Q: What does DFT (r2SCAN) give for an In atom (bonded to 5 O; to 6 O without the defect; 2.51 Å from the defect) at an O vacancy (charge +2; the missing O was bonded to 2 In and 2 Ga; nearest metals In at 2.2 Å, Ga at 2.4 Å, In at 2.5 Å, Ga at 2.6 Å and Ga at 3.4 Å) in amorphous In-Ga oxide (In:Ga = 3:1) (remark: such values missed their lab check, which had only other elements; a learned potential made the glass; includes a lasting rearrangement of the glass)?
A: The C_Q(¹¹⁵In) is 302 MHz and the EFG asymmetry parameter η is 0.78.

Q: What does r²SCAN+rVV10 give for a C atom (in a molecule with no bond to the surface; bonded to H, N and C; one of 2 alike) of intact adsorbed pyrrole on a-SiO2 functionalized with OH at 4.1 groups/nm² (surface coverage 0.69 nm⁻²) (remark: one small patch, and a learned potential made the glass; the surface is metastable, as it has a lower form)?
A: The bond length d(C-H) is 1.08 Å, the bond length d(C-N) is 1.36 Å, the interatomic distance between bonded C atoms is 1.38 Å and the height along the surface normal, measured from the adsorbate-free slab's topmost heavy atom is -0.2 Å.

Task: estimate the RPBE//rev-vdW-DF2 result for CHNH(ads) → CNH(ads) + H(ads) on tetragonal MoSi2(110) (Mo/Si termination) (remark: not checked against measurements).
Answer: reaction energy E_rxn, non-interacting separate adsorbates 0.89 eV

Task: estimate the hybrid DFT (HSE06) result for a vacancy–Si defect pair (Vac_P–Si_Ga) in zincblende GaP (global-minimum configuration found for each charge state) (remark: not checked against measurements).
Answer: relaxation volume ΔV_rel of the 0 charge state -14.9 Å³, (dE_f/dε_∥)_min over orientations, (001) biaxial strain, tension positive, q = 0 42 meV/%, maximum dE_f/dε over defect orientations for biaxial tensile strain in the (001) plane, charge state 0 195 meV/%, strain sensitivity of the defect formation energy under [110] uniaxial tensile stress, signed minimum over orientations (q = 0) -14 meV/% and strain derivative of the defect formation energy for uniaxial stress along [110] (tensile strain positive), charge state 0, maximum over defect orientations 172 meV/%

Task: estimate the DFT (r2SCAN) result for an atom of boron in place of silicon at the coincidence boundary between Si-terminated (111) CoSi2 and N-terminated (0001) TaN of the WC structure type (Γ = 1/0.86 atoms/nm², 7:12 interface supercell, twisted by 10.9°, TaN lattice strained -2.2% and -2.2%) (remark: not checked against measurements; an idealized interface, with no sites tried inside the TaN; a lower structure may exist; the clean interface may be only metastable; the conductor would break within itself first; the fracture surfaces are metastable).
Answer: segregation energy at the TaN fracture surface relative to substitutional solute in bulk CoSi2 (negative if favourable) -2.32 eV

Q: What does RPBE give for Ti substituting for Si at the metastable form of the coincidence interface of C54 TiSi2(001) with N-terminated wurtzite AlN(000-1) (a single antisite atom per 0.79 nm², 4:9 in-plane cell ratio, misoriented by 0.1°, AlN strained 2.5%/1.9%, shortest axis taken as a and longest as c) (remark: not checked against measurements; an idealized interface, with no sites tried inside the AlN; the clean interface may be only metastable)?
A: The ΔE_seg for the lowest-energy segregation site, bulk TiSi2 substitutional reference (negative = attractive) is -1.72 eV.

Task: estimate the transition-state theory on PBEsol result for an isolated Mo adatom at the B-type step (triangular microfacet) on Pt(111) (remark: the same calculation in r2SCAN+rVV10 missed its lab check on barriers; the adatom is metastable, as it's lower once it enters or rearranges the surface).
Answer: rate constant k(25 °C) per path for descent of the step by hopping 0.00018 s⁻¹, rate constant k(100 °C) per path for descent of the step by hopping 0.38 s⁻¹, rate constant k(250 °C) per path for descent of the step by hopping 2300 s⁻¹ and rate constant k(400 °C) per path for descent of the step by hopping 290000 s⁻¹

Task: estimate the HSE06 ΔSCF result for the mean line of the regular O atoms inside the amorphous Al2O3 in a stack of amorphous Al2O3 on the (11-20) surface of ZnO (remark: one small model of the interface; includes this model's interface dipole).
Answer: EB − ⟨EB⟩ for O 1s (average taken inside the ZnO) 0.52 eV

Task: estimate the DFT (r2SCAN) result for C on O's site in HfZrO4 (Pc) (polar orthorhombic phase, Hf and Zr in alternate (001) planes, charge -2, at a 4-fold site of O, C1 symmetry, local vibrational mode: the only one).
Answer: mode kinetic energy fraction on the defect C 0.80

Task: estimate the DFT (PBEsol) result for TiO2:Nd,H (rutile, 1 Nd_Ti + 1 H_i in 8 f.u.) (lowest in energy of the arrangements tried, relaxed to σij = 0, P1 space group, indexed on the ideal rutile cell with a ≤ b) (remark: the same calculation in r2SCAN+rVV10 missed its lab check; the rutile cell is partly reconstructed; the cell is polar, so this may be a frozen ferroelectric's response; undoped rutile TiO2 comes out much too soft).
Answer: frequency of the soft mode polarized along a 212 1/cm, ω_soft (E ∥ b) 212 1/cm, soft-mode frequency (E ∥ c) 119 1/cm, soft-mode fraction of the ionic dielectric constant along a 0.23, relative weight of the soft mode in the phonon part of the permittivity (E ∥ b) 0.21 and soft-mode fraction of the ionic dielectric constant along c 0.39

Task: estimate the r²SCAN+rVV10//rev-vdW-DF2 result for the decomposition of surface-bound SiBr4 to surface-bound SiBr3 and bromine adatom on Mo(110) (remark: the same calculation in rev-vdW-DF2 missed its lab check; it probably has a faster way to split; no saddle, as the path falls straight to the products; a reactant or product has no intact minimum; further bonds break past the saddle).
Answer: top of the proposed energy profile, with the gas-phase reactant as the zero of energy -4.34 eV

Task: estimate the HSE06-D3(BJ)//r²SCAN+rVV10 result for the etch reaction CoCl2(s) + NH3(g) → CoCl2(NH3)(g) of bulk CoCl2 (R-3m) (remark: only r2SCAN+rVV10 has a lab check's verdict).
Answer: net reaction energy per atom removed 1.15 eV

Task: estimate the ωB97M-V//ωB97X-D3(BJ) result for the gas-phase dissociation Rh(hfac)(C2H4)⁺ → Rh(C2H4)⁺ + hfac (hfac: hexafluoroacetylacetonato) (remark: not checked against measurements).
Answer: dissociation energy D_0 2.82 eV

Task: estimate the r²SCAN+rVV10 result for Mo/Cu(110) (single adatom, 1.5% biaxial tensile strain) (remark: this method missed its lab check on metal adatoms; the adatom is metastable, as it's lower once it enters or rearranges the surface).
Answer: E_ads (vs. isolated atom, negative = bound) -3.094 eV

Q: What does binary-encounter-Bethe (BEB) theory on Hartree-Fock orbitals with an ωB97M-V threshold give for gaseous Ge(GeH3)Cl3 (name: trichloro(germyl)germane) (remark: not checked against measurements)?
A: The maximum total electron-impact ionization cross section is 16.1 Å² and the electron ionization (EI) cross-section peak energy is 67 eV.

Task: estimate the harmonic transition-state theory on optB88-vdW//rev-vdW-DF2 result for the reaction cyclo[C(CF3)CHC(CF3)OSiHO]* → cyclo[C(CF3)CHC(CF3)OSiO]* + H* on Rh(111) (remark: the same calculation in rev-vdW-DF2 missed its lab check on barriers).
Answer: log₁₀ of the forward rate constant kf (s⁻¹) at 200 °C 9.6, log₁₀ of the forward rate constant kf (s⁻¹) at 300 °C 10.3, log₁₀ of the forward rate constant kf (s⁻¹) at 400 °C 10.9 and 300 °C reverse rate constant per site at unit coverages, log10(k/s⁻¹) 11.5